Computed values

Boltzmann equation in r2SCAN, with Sr's mass set to 24.3 predicts that Sr3CaO4 (No. 44) (temperature: 300, mass of: Sr, mass: 24.3) has a directionally averaged κ_L at room temperature from the r2SCAN phonon BTE with one element's mass altered of 18.47 W/(m K), a phonon thermal conductivity κ_ph in the highest-κ direction at room temperature, from the Boltzmann equation with r2SCAN and a modified mass for one element of 25.00 W/(m K), a lattice thermal conductivity along the least conductive direction at room temperature (BTE, r2SCAN, one element's atomic mass modified) of 14.61 W/(m K), a ratio of maximum to minimum directional lattice thermal conductivity at room temperature from the Boltzmann transport equation with r2SCAN and an altered atomic mass for one element of 1.71, a mean phonon thermal conductivity of the isotopically pure crystal at room temperature from the Boltzmann transport equation in r2SCAN, with the mass of one element altered of 18.59 W/(m K) and a r²SCAN BTE mode-averaged phonon linewidth normalized by frequency at room temperature with mass substitution on one element of 1.50 %. Boltzmann equation in r2SCAN, with Hg's mass set to 65.4 predicts that MgHgS2 (No. 115) (temperature: 300, mass of: Hg, mass: 65.4) has a directionally averaged κ_L at room temperature from the r2SCAN phonon BTE with one element's mass altered of 3.19 W/(m K), a phonon thermal conductivity κ_ph in the highest-κ direction at room temperature, from the Boltzmann equation with r2SCAN and a modified mass for one element of 3.63 W/(m K), a lattice thermal conductivity along the least conductive direction at room temperature (BTE, r2SCAN, one element's atomic mass modified) of 2.31 W/(m K), a ratio of maximum to minimum directional lattice thermal conductivity at room temperature from the Boltzmann transport equation with r2SCAN and an altered atomic mass for one element of 1.57, a mean phonon thermal conductivity of the isotopically pure crystal at room temperature from the Boltzmann transport equation in r2SCAN, with the mass of one element altered of 3.23 W/(m K) and a r²SCAN BTE mode-averaged phonon linewidth normalized by frequency at room temperature with mass substitution on one element of 5.30 %. Boltzmann equation in r2SCAN, with Mg's mass set to 65.4 gives Mg3MoN4 (No. 31) (temperature: 300, mass of: Mg, mass: 65.4) a directionally averaged κ_L at room temperature from the r2SCAN phonon BTE with one element's mass altered of 31.64 W/(m K), a phonon thermal conductivity κ_ph in the highest-κ direction at room temperature, from the Boltzmann equation with r2SCAN and a modified mass for one element of 33.77 W/(m K), a lattice thermal conductivity along the least conductive direction at room temperature (BTE, r2SCAN, one element's atomic mass modified) of 28.48 W/(m K), a ratio of maximum to minimum directional lattice thermal conductivity at room temperature from the Boltzmann transport equation with r2SCAN and an altered atomic mass for one element of 1.19, a mean phonon thermal conductivity of the isotopically pure crystal at room temperature from the Boltzmann transport equation in r2SCAN, with the mass of one element altered of 34.84 W/(m K) and a r²SCAN BTE mode-averaged phonon linewidth normalized by frequency at room temperature with mass substitution on one element of 1.07 %. Boltzmann equation in r2SCAN, with Ga's mass set to 114.8 predicts that Zn3GaAlO6 (No. 160) (temperature: 300, mass of: Ga, mass: 114.8) has a directionally averaged κ_L at room temperature from the r2SCAN phonon BTE with one element's mass altered of 12.71 W/(m K), a phonon thermal conductivity κ_ph in the highest-κ direction at room temperature, from the Boltzmann equation with r2SCAN and a modified mass for one element of 14.62 W/(m K), a lattice thermal conductivity along the least conductive direction at room temperature (BTE, r2SCAN, one element's atomic mass modified) of 8.90 W/(m K), a ratio of maximum to minimum directional lattice thermal conductivity at room temperature from the Boltzmann transport equation with r2SCAN and an altered atomic mass for one element of 1.64, a mean phonon thermal conductivity of the isotopically pure crystal at room temperature from the Boltzmann transport equation in r2SCAN, with the mass of one element altered of 13.21 W/(m K) and a r²SCAN BTE mode-averaged phonon linewidth normalized by frequency at room temperature with mass substitution on one element of 2.01 %. Boltzmann equation in r2SCAN, with Al's mass set to 114.8 predicts that Al2(CN2)3 (No. 167) (temperature: 300, mass of: Al, mass: 114.8) has a directionally averaged κ_L at room temperature from the r2SCAN phonon BTE with one element's mass altered of 10.97 W/(m K), a mean phonon thermal conductivity of the isotopically pure crystal at room temperature from the Boltzmann transport equation in r2SCAN, with the mass of one element altered of 10.98 W/(m K), a r²SCAN BTE mode-averaged phonon linewidth normalized by frequency at room temperature with mass substitution on one element of 1.73 %, a wave-like tunneling fraction of the lattice thermal conductivity at room temperature from the Boltzmann transport equation in r2SCAN with the mass of one element altered of 4.77 %, a four-phonon contribution to the total scattering rate of heat-carrying phonons at room temperature with one element's mass modified (BTE, r2SCAN) of 11.6 % and a mean free path Λ_50 at which the normalized cumulative κ_lat reaches 0.5 (r²SCAN BTE, one element's mass modified, T = 300 K) of 50.8 nm. Boltzmann equation in r2SCAN+rVV10, with Ca's mass set to 87.6 gives CaGaGeH (No. 156) (temperature: 300, grain: 20, mass of: Ca, mass: 87.6) a directionally averaged κ_L at room temperature from the r2SCAN phonon BTE with one element's mass altered of 6.75 W/(m K), a phonon thermal conductivity κ_ph in the highest-κ direction at room temperature, from the Boltzmann equation with r2SCAN and a modified mass for one element of 7.47 W/(m K), a lattice thermal conductivity along the least conductive direction at room temperature (BTE, r2SCAN, one element's atomic mass modified) of 5.29 W/(m K), a ratio of maximum to minimum directional lattice thermal conductivity at room temperature from the Boltzmann transport equation with r2SCAN and an altered atomic mass for one element of 1.41, a mean phonon thermal conductivity of the isotopically pure crystal at room temperature from the Boltzmann transport equation in r2SCAN, with the mass of one element altered of 7.03 W/(m K) and a r²SCAN BTE mode-averaged phonon linewidth normalized by frequency at room temperature with mass substitution on one element of 1.18 %. Boltzmann equation in r2SCAN, with Gd's mass set to 78 gives Gd4AsSe3 (No. 139) (temperature: 300, mass of: Gd, mass: 78.0) (remark: without scattering by electrons or spins; metallic, and in good metals electrons carry most of the heat; the lattice part leaves out scattering by electrons, so may be too high) a directionally averaged κ_L at room temperature from the r2SCAN phonon BTE with one element's mass altered of 29.79 W/(m K), a phonon thermal conductivity κ_ph in the highest-κ direction at room temperature, from the Boltzmann equation with r2SCAN and a modified mass for one element of 32.16 W/(m K), a lattice thermal conductivity along the least conductive direction at room temperature (BTE, r2SCAN, one element's atomic mass modified) of 25.03 W/(m K), a ratio of maximum to minimum directional lattice thermal conductivity at room temperature from the Boltzmann transport equation with r2SCAN and an altered atomic mass for one element of 1.28, a mean phonon thermal conductivity of the isotopically pure crystal at room temperature from the Boltzmann transport equation in r2SCAN, with the mass of one element altered of 31.91 W/(m K) and a r2SCAN phonon thermal conductivity in the a direction at room temperature from Boltzmann transport theory with one element's mass artificially altered of 32.16 W/(m K). Boltzmann equation in r2SCAN, with Nb's mass set to 27 gives monoclinic aluminium niobate (temperature: 300, mass of: Nb, mass: 27.0) a directionally averaged κ_L at room temperature from the r2SCAN phonon BTE with one element's mass altered of 18.65 W/(m K), a phonon thermal conductivity κ_ph in the highest-κ direction at room temperature, from the Boltzmann equation with r2SCAN and a modified mass for one element of 20.41 W/(m K), a lattice thermal conductivity along the least conductive direction at room temperature (BTE, r2SCAN, one element's atomic mass modified) of 16.43 W/(m K), a ratio of maximum to minimum directional lattice thermal conductivity at room temperature from the Boltzmann transport equation with r2SCAN and an altered atomic mass for one element of 1.24, a mean phonon thermal conductivity of the isotopically pure crystal at room temperature from the Boltzmann transport equation in r2SCAN, with the mass of one element altered of 18.68 W/(m K) and a r²SCAN BTE mode-averaged phonon linewidth normalized by frequency at room temperature with mass substitution on one element of 1.23 %. Boltzmann equation in r2SCAN, with In's mass set to 63.5 predicts that Cu2InS3 (Cc) (temperature: 300, mass of: In, mass: 63.5) (remark: without scattering by electrons; metallic, and in good metals electrons carry most of the heat; the lattice part leaves out scattering by electrons, so may be too high) has a directionally averaged κ_L at room temperature from the r2SCAN phonon BTE with one element's mass altered of 15.42 W/(m K), a phonon thermal conductivity κ_ph in the highest-κ direction at room temperature, from the Boltzmann equation with r2SCAN and a modified mass for one element of 16.40 W/(m K), a lattice thermal conductivity along the least conductive direction at room temperature (BTE, r2SCAN, one element's atomic mass modified) of 14.89 W/(m K), a ratio of maximum to minimum directional lattice thermal conductivity at room temperature from the Boltzmann transport equation with r2SCAN and an altered atomic mass for one element of 1.10, a mean phonon thermal conductivity of the isotopically pure crystal at room temperature from the Boltzmann transport equation in r2SCAN, with the mass of one element altered of 15.57 W/(m K) and a r2SCAN phonon thermal conductivity in the a direction at room temperature from Boltzmann transport theory with one element's mass artificially altered of 15.27 W/(m K). Boltzmann equation in r2SCAN, with Te's mass set to 79 predicts that NaSmTe2 (No. 166) (temperature: 300, mass of: Te, mass: 79.0) has a directionally averaged κ_L at room temperature from the r2SCAN phonon BTE with one element's mass altered of 1.88 W/(m K), a phonon thermal conductivity κ_ph in the highest-κ direction at room temperature, from the Boltzmann equation with r2SCAN and a modified mass for one element of 2.35 W/(m K), a lattice thermal conductivity along the least conductive direction at room temperature (BTE, r2SCAN, one element's atomic mass modified) of 0.95 W/(m K), a ratio of maximum to minimum directional lattice thermal conductivity at room temperature from the Boltzmann transport equation with r2SCAN and an altered atomic mass for one element of 2.48, a mean phonon thermal conductivity of the isotopically pure crystal at room temperature from the Boltzmann transport equation in r2SCAN, with the mass of one element altered of 1.92 W/(m K) and a r²SCAN BTE mode-averaged phonon linewidth normalized by frequency at room temperature with mass substitution on one element of 2.80 %. Boltzmann equation in r2SCAN+rVV10, with As's mass set to 121.8 predicts that In5SnAs3Te (No. 1) (temperature: 300, mass of: As, mass: 121.8) (remark: without scattering by electrons) has a directionally averaged κ_L at room temperature from the r2SCAN phonon BTE with one element's mass altered of 6.32 W/(m K), a phonon thermal conductivity κ_ph in the highest-κ direction at room temperature, from the Boltzmann equation with r2SCAN and a modified mass for one element of 6.51 W/(m K), a lattice thermal conductivity along the least conductive direction at room temperature (BTE, r2SCAN, one element's atomic mass modified) of 6.13 W/(m K), a ratio of maximum to minimum directional lattice thermal conductivity at room temperature from the Boltzmann transport equation with r2SCAN and an altered atomic mass for one element of 1.06, a mean phonon thermal conductivity of the isotopically pure crystal at room temperature from the Boltzmann transport equation in r2SCAN, with the mass of one element altered of 6.35 W/(m K) and a r2SCAN phonon thermal conductivity in the a direction at room temperature from Boltzmann transport theory with one element's mass artificially altered of 6.42 W/(m K). Boltzmann equation in r2SCAN, with Li's mass set to 1 predicts that α-lithium aluminum oxide (No. 166) (temperature: 300, mass of: Li, mass: 1.0) has a directionally averaged κ_L at room temperature from the r2SCAN phonon BTE with one element's mass altered of 51.15 W/(m K), a phonon thermal conductivity κ_ph in the highest-κ direction at room temperature, from the Boltzmann equation with r2SCAN and a modified mass for one element of 64.36 W/(m K), a lattice thermal conductivity along the least conductive direction at room temperature (BTE, r2SCAN, one element's atomic mass modified) of 24.71 W/(m K), a ratio of maximum to minimum directional lattice thermal conductivity at room temperature from the Boltzmann transport equation with r2SCAN and an altered atomic mass for one element of 2.60, a mean phonon thermal conductivity of the isotopically pure crystal at room temperature from the Boltzmann transport equation in r2SCAN, with the mass of one element altered of 51.28 W/(m K) and a r²SCAN BTE mode-averaged phonon linewidth normalized by frequency at room temperature with mass substitution on one element of 0.90 %. Boltzmann equation in r2SCAN, with Hg's mass set to 65.4 predicts that MgHg3Te4 (No. 215) (temperature: 300, mass of: Hg, mass: 65.4) has a directionally averaged κ_L at room temperature from the r2SCAN phonon BTE with one element's mass altered of 1.10 W/(m K), a phonon thermal conductivity κ_ph in the highest-κ direction at room temperature, from the Boltzmann equation with r2SCAN and a modified mass for one element of 1.10 W/(m K), a lattice thermal conductivity along the least conductive direction at room temperature (BTE, r2SCAN, one element's atomic mass modified) of 1.10 W/(m K), a ratio of maximum to minimum directional lattice thermal conductivity at room temperature from the Boltzmann transport equation with r2SCAN and an altered atomic mass for one element of 1.00, a mean phonon thermal conductivity of the isotopically pure crystal at room temperature from the Boltzmann transport equation in r2SCAN, with the mass of one element altered of 1.11 W/(m K) and a r²SCAN BTE mode-averaged phonon linewidth normalized by frequency at room temperature with mass substitution on one element of 5.52 %. Boltzmann equation in r2SCAN+rVV10, with Mg's mass set to 112.4 predicts that MgCd4S5 (No. 82) (temperature: 300, mass of: Mg, mass: 112.4) has a directionally averaged κ_L at room temperature from the r2SCAN phonon BTE with one element's mass altered of 10.26 W/(m K), a phonon thermal conductivity κ_ph in the highest-κ direction at room temperature, from the Boltzmann equation with r2SCAN and a modified mass for one element of 10.93 W/(m K), a lattice thermal conductivity along the least conductive direction at room temperature (BTE, r2SCAN, one element's atomic mass modified) of 8.91 W/(m K), a ratio of maximum to minimum directional lattice thermal conductivity at room temperature from the Boltzmann transport equation with r2SCAN and an altered atomic mass for one element of 1.23, a mean phonon thermal conductivity of the isotopically pure crystal at room temperature from the Boltzmann transport equation in r2SCAN, with the mass of one element altered of 10.64 W/(m K) and a r²SCAN BTE mode-averaged phonon linewidth normalized by frequency at room temperature with mass substitution on one element of 0.81 %. Boltzmann equation in r2SCAN, with Ge's mass set to 28.1 gives strontium germanate (No. 2) (temperature: 300, mass of: Ge, mass: 28.1) a directionally averaged κ_L at room temperature from the r2SCAN phonon BTE with one element's mass altered of 2.17 W/(m K), a phonon thermal conductivity κ_ph in the highest-κ direction at room temperature, from the Boltzmann equation with r2SCAN and a modified mass for one element of 2.61 W/(m K), a lattice thermal conductivity along the least conductive direction at room temperature (BTE, r2SCAN, one element's atomic mass modified) of 1.68 W/(m K), a ratio of maximum to minimum directional lattice thermal conductivity at room temperature from the Boltzmann transport equation with r2SCAN and an altered atomic mass for one element of 1.55, a mean phonon thermal conductivity of the isotopically pure crystal at room temperature from the Boltzmann transport equation in r2SCAN, with the mass of one element altered of 2.18 W/(m K) and a r²SCAN BTE mode-averaged phonon linewidth normalized by frequency at room temperature with mass substitution on one element of 2.52 %. Boltzmann equation in r2SCAN, with Ge's mass set to 28.1 predicts that GeSi7 (No. 215) (temperature: 300, mass of: Ge, mass: 28.1) has a directionally averaged κ_L at room temperature from the r2SCAN phonon BTE with one element's mass altered of 141.34 W/(m K), a phonon thermal conductivity κ_ph in the highest-κ direction at room temperature, from the Boltzmann equation with r2SCAN and a modified mass for one element of 141.34 W/(m K), a lattice thermal conductivity along the least conductive direction at room temperature (BTE, r2SCAN, one element's atomic mass modified) of 141.34 W/(m K), a ratio of maximum to minimum directional lattice thermal conductivity at room temperature from the Boltzmann transport equation with r2SCAN and an altered atomic mass for one element of 1.00, a mean phonon thermal conductivity of the isotopically pure crystal at room temperature from the Boltzmann transport equation in r2SCAN, with the mass of one element altered of 151.04 W/(m K) and a r²SCAN BTE mode-averaged phonon linewidth normalized by frequency at room temperature with mass substitution on one element of 0.29 %. Boltzmann equation in r2SCAN, with Ge's mass set to 28.1 gives Sn7GeO16 (No. 71) (temperature: 300, mass of: Ge, mass: 28.1) a directionally averaged κ_L at room temperature from the r2SCAN phonon BTE with one element's mass altered of 25.38 W/(m K), a phonon thermal conductivity κ_ph in the highest-κ direction at room temperature, from the Boltzmann equation with r2SCAN and a modified mass for one element of 26.60 W/(m K), a lattice thermal conductivity along the least conductive direction at room temperature (BTE, r2SCAN, one element's atomic mass modified) of 23.86 W/(m K), a ratio of maximum to minimum directional lattice thermal conductivity at room temperature from the Boltzmann transport equation with r2SCAN and an altered atomic mass for one element of 1.11, a mean phonon thermal conductivity of the isotopically pure crystal at room temperature from the Boltzmann transport equation in r2SCAN, with the mass of one element altered of 26.41 W/(m K) and a r²SCAN BTE mode-averaged phonon linewidth normalized by frequency at room temperature with mass substitution on one element of 0.80 %. Boltzmann equation in r2SCAN, with Ta's mass set to 92.9 gives wolframite-type scandium tantalate (temperature: 300, mass of: Ta, mass: 92.9) a directionally averaged κ_L at room temperature from the r2SCAN phonon BTE with one element's mass altered of 10.42 W/(m K), a phonon thermal conductivity κ_ph in the highest-κ direction at room temperature, from the Boltzmann equation with r2SCAN and a modified mass for one element of 12.81 W/(m K), a lattice thermal conductivity along the least conductive direction at room temperature (BTE, r2SCAN, one element's atomic mass modified) of 7.73 W/(m K), a ratio of maximum to minimum directional lattice thermal conductivity at room temperature from the Boltzmann transport equation with r2SCAN and an altered atomic mass for one element of 1.66, a mean phonon thermal conductivity of the isotopically pure crystal at room temperature from the Boltzmann transport equation in r2SCAN, with the mass of one element altered of 10.42 W/(m K) and a r²SCAN BTE mode-averaged phonon linewidth normalized by frequency at room temperature with mass substitution on one element of 1.56 %. Boltzmann equation in r2SCAN+rVV10, with Ca's mass set to 87.6 gives Sr2Ca2Sb2O (I4/mmm) (temperature: 300, mass of: Ca, mass: 87.6) a directionally averaged κ_L at room temperature from the r2SCAN phonon BTE with one element's mass altered of 4.00 W/(m K), a phonon thermal conductivity κ_ph in the highest-κ direction at room temperature, from the Boltzmann equation with r2SCAN and a modified mass for one element of 5.12 W/(m K), a lattice thermal conductivity along the least conductive direction at room temperature (BTE, r2SCAN, one element's atomic mass modified) of 1.77 W/(m K), a ratio of maximum to minimum directional lattice thermal conductivity at room temperature from the Boltzmann transport equation with r2SCAN and an altered atomic mass for one element of 2.88, a mean phonon thermal conductivity of the isotopically pure crystal at room temperature from the Boltzmann transport equation in r2SCAN, with the mass of one element altered of 4.07 W/(m K) and a r²SCAN BTE mode-averaged phonon linewidth normalized by frequency at room temperature with mass substitution on one element of 2.05 %. Boltzmann equation in r2SCAN, with Ge's mass set to 28.1 predicts that chalcopyrite ZnGeP2 (I-42d) (temperature: 300, mass of: Ge, mass: 28.1) has a directionally averaged κ_L at room temperature from the r2SCAN phonon BTE with one element's mass altered of 28.97 W/(m K), a phonon thermal conductivity κ_ph in the highest-κ direction at room temperature, from the Boltzmann equation with r2SCAN and a modified mass for one element of 29.90 W/(m K), a lattice thermal conductivity along the least conductive direction at room temperature (BTE, r2SCAN, one element's atomic mass modified) of 28.51 W/(m K), a ratio of maximum to minimum directional lattice thermal conductivity at room temperature from the Boltzmann transport equation with r2SCAN and an altered atomic mass for one element of 1.05, a mean phonon thermal conductivity of the isotopically pure crystal at room temperature from the Boltzmann transport equation in r2SCAN, with the mass of one element altered of 29.90 W/(m K) and a r²SCAN BTE mode-averaged phonon linewidth normalized by frequency at room temperature with mass substitution on one element of 0.70 %. Boltzmann equation in r2SCAN, with Ge's mass set to 28.1 gives orthorhombic magnesium germanium nitride (No. 33) (temperature: 300, mass of: Ge, mass: 28.1) a directionally averaged κ_L at room temperature from the r2SCAN phonon BTE with one element's mass altered of 77.21 W/(m K), a phonon thermal conductivity κ_ph in the highest-κ direction at room temperature, from the Boltzmann equation with r2SCAN and a modified mass for one element of 78.48 W/(m K), a lattice thermal conductivity along the least conductive direction at room temperature (BTE, r2SCAN, one element's atomic mass modified) of 76.47 W/(m K), a ratio of maximum to minimum directional lattice thermal conductivity at room temperature from the Boltzmann transport equation with r2SCAN and an altered atomic mass for one element of 1.03, a mean phonon thermal conductivity of the isotopically pure crystal at room temperature from the Boltzmann transport equation in r2SCAN, with the mass of one element altered of 83.28 W/(m K) and a r²SCAN BTE mode-averaged phonon linewidth normalized by frequency at room temperature with mass substitution on one element of 0.35 %. Boltzmann equation in r2SCAN+rVV10, with Sr's mass set to 31 gives Li4SrP2 (No. 166) (temperature: 300, mass of: Sr, mass: 31.0) (remark: relaxed again to a volume 8% larger than its try's) a directionally averaged κ_L at room temperature from the r2SCAN phonon BTE with one element's mass altered of 5.22 W/(m K), a phonon thermal conductivity κ_ph in the highest-κ direction at room temperature, from the Boltzmann equation with r2SCAN and a modified mass for one element of 5.70 W/(m K), a lattice thermal conductivity along the least conductive direction at room temperature (BTE, r2SCAN, one element's atomic mass modified) of 4.27 W/(m K), a ratio of maximum to minimum directional lattice thermal conductivity at room temperature from the Boltzmann transport equation with r2SCAN and an altered atomic mass for one element of 1.33, a mean phonon thermal conductivity of the isotopically pure crystal at room temperature from the Boltzmann transport equation in r2SCAN, with the mass of one element altered of 5.30 W/(m K) and a r²SCAN BTE mode-averaged phonon linewidth normalized by frequency at room temperature with mass substitution on one element of 1.91 %. Boltzmann equation in r2SCAN+rVV10, with Bi's mass set to 121.8 predicts that CaBi2Se4 (No. 166) (temperature: 300, mass of: Bi, mass: 121.8) has a directionally averaged κ_L at room temperature from the r2SCAN phonon BTE with one element's mass altered of 2.77 W/(m K), a phonon thermal conductivity κ_ph in the highest-κ direction at room temperature, from the Boltzmann equation with r2SCAN and a modified mass for one element of 3.66 W/(m K), a lattice thermal conductivity along the least conductive direction at room temperature (BTE, r2SCAN, one element's atomic mass modified) of 0.98 W/(m K), a ratio of maximum to minimum directional lattice thermal conductivity at room temperature from the Boltzmann transport equation with r2SCAN and an altered atomic mass for one element of 3.73, a mean phonon thermal conductivity of the isotopically pure crystal at room temperature from the Boltzmann transport equation in r2SCAN, with the mass of one element altered of 2.80 W/(m K) and a r²SCAN BTE mode-averaged phonon linewidth normalized by frequency at room temperature with mass substitution on one element of 1.85 %. Boltzmann equation in r2SCAN, with Cd's mass set to 65.4 predicts that Cu2CdGeSe2S2 (No. 31) (temperature: 300, mass of: Cd, mass: 65.4) has a directionally averaged κ_L at room temperature from the r2SCAN phonon BTE with one element's mass altered of 3.41 W/(m K), a phonon thermal conductivity κ_ph in the highest-κ direction at room temperature, from the Boltzmann equation with r2SCAN and a modified mass for one element of 3.70 W/(m K), a lattice thermal conductivity along the least conductive direction at room temperature (BTE, r2SCAN, one element's atomic mass modified) of 2.83 W/(m K), a ratio of maximum to minimum directional lattice thermal conductivity at room temperature from the Boltzmann transport equation with r2SCAN and an altered atomic mass for one element of 1.31, a mean phonon thermal conductivity of the isotopically pure crystal at room temperature from the Boltzmann transport equation in r2SCAN, with the mass of one element altered of 3.43 W/(m K) and a r²SCAN BTE mode-averaged phonon linewidth normalized by frequency at room temperature with mass substitution on one element of 2.89 %.